At the RPBE ΔSCF on r²SCAN+rVV10 geometries level, a surface Ru atom (bonded to 6 Al and 4 Ru, and to Cl of the adsorbate; 0.2 Å above the adsorbate-free surface's top heavy atom; one of 3 alike) beside intact adsorbed SnCl4 on bare RuAl(110) (coverage 1.00 per nm²) (remark: its lab check passed, but had no case like this; partly dissociated, with a bond stretched by over 18%; at best metastable, as a reacted form is lower) shows a Ru 3d5/2 chemical shift referenced to the substrate's own Ru 3d5/2 line of 0.16 eV.
At the PBEsol ΔSCF on r²SCAN+rVV10 geometries level, a Ru atom (in C8H10O2Ru; bonded to 6 C, and to 2 Ru of the surface) of the adsorbed product of the step Ru(dmbd)(CO)3 → Ru(dmbd)(CO)2* + CO* (dmbd = 2,3-dimethylbutadiene) on pristine ruthenium (0001) substrate (surface concentration Γ = 0.99 nm⁻²) (remark: not checked against measurements; the product may have lower forms; less sure for a transition metal in a compound) shows a core-level Ru 3d5/2 binding-energy shift (relative to Ru bonded to 7 C in gaseous Ru(dmbd)(CO)3, after adding the adsorbate-free surface's work function) of -2.01 eV.